| crystal | symmetry | theory | net magnetic moment μ [μ_B/atom] |
|---|---|---|---|
| In3Pu | Pm-3m, No. 221 | LDA | 0.00 |